Simulation summary

A loss peak (mostly the Si-H stretch of SiH bonded to three Si) in the infrared difference spectrum (after less before, reacting groups only, field normal to the surface, 20 cm-1 line width) of the step H2O(g) → OH* + H* (at the two atoms of one dimer (bare Si and bare Ge)) on otherwise H-terminated Si(001)-2×1 (cell area 2.4 nm²) was studied in r²SCAN+rVV10 (remark: not checked against measurements; the product may have lower forms), where its infrared intensity lost (per cell, as that of one line of the same height) equals 16 km/mol.
Within r²SCAN+rVV10, a loss peak (mostly the symmetric N-H stretch of NH2 bonded to two Mo) in the infrared difference spectrum (after less before, reacting groups only, field normal to the surface, 20 cm-1 line width) of the step NH2* → NH* + H* (earlier: NH2 is adsorbed alone) on clean Mo(110) surface (cell area 1.1 nm²) (remark: not checked against measurements; the product may have lower forms) is found to have an infrared intensity lost (per cell, as that of one line of the same height) of 1.7 km/mol.
A loss peak (mostly the O-H stretch of hydrogen-bonded OH bonded to Si) in the infrared difference spectrum (after less before, reacting groups only, field normal to the surface, 20 cm-1 line width) of the step O-H* + O-HfBr3* → (O)2HfBr2* + HBr (earlier: HfBr4 binds at O-H and loses Br as HBr) on amorphous SiO2 with 4.1 OH/nm² (cell area 1.5 nm²) was studied in r²SCAN+rVV10 (remark: not checked against measurements; one small patch, and a learned potential made the glass; the product may have lower forms), where its infrared intensity lost (per cell, as that of one line of the same height) equals 22 km/mol.
Within r²SCAN+rVV10, a loss peak (mostly the O-H stretch of OH bonded to two Hf) in the infrared difference spectrum (after less before, reacting groups only, field normal to the surface, 20 cm-1 line width) of the step O-H* + HfCp2Cl2 → O-Hf(C5H5)2Cl* + HCl on hydroxylated (-111) surface of monoclinic HfO2 with 2.3 terminal OH/nm² and 2.3 bridging OH/nm² (cell area 1.3 nm²) (remark: not checked against measurements; other bonds also changed, which the equation doesn't show; the product may have lower forms) is found to have an infrared intensity lost (per cell, as that of one line of the same height) of 13 km/mol.